DFT results

The initial uptake of tricarbonyl(trimethylenemethane)ruthenium after the inhibitor iodoethane (100 Pa; a layer with a one-molecule gap in each cell wherever it stays) on bare Ru(0001) as against amorphous SiO₂ with 4.1 × 10¹⁴ OH/cm² (precursor pressure of 10 Pa) was studied in transition-state theory on r2SCAN+rVV10 (no better than guessing on published processes) (remark: this method missed its lab check on sticking probabilities; first steps on ideal surfaces, not a film's selectivity; one patch of a glass that a learned potential made; the reference surface relaxed to a lower form; the slab has a lower form; this approach missed its lab check on selectivity; uptake on Ru(0001) may be too high), where its log10 of the uptake rate ratio of Ru(0001) to SiO₂ at 150 °C equals 7.6.